First-principles data

r²SCAN run on ZrN [Fm-3m], in tension along [221], other stresses relaxed finished: distance between the Zr-N neighbours that the load stretches most (at 12.5% tensile strain) = 2.390 Å, distance between the Zr-N neighbours that the load stretches most (at 15% tensile strain) = 2.417 Å, distance between the Zr-N neighbours that the load stretches most (at 17.5% tensile strain) = 2.447 Å, distance between the Zr-N neighbours that the load stretches most (at 20% tensile strain) = 2.476 Å, distance between the Zr-N neighbours that the load stretches most (at 22.5% tensile strain) = 2.506 Å, distance between the Zr-N neighbours that the load stretches most (at 25% tensile strain) = 2.540 Å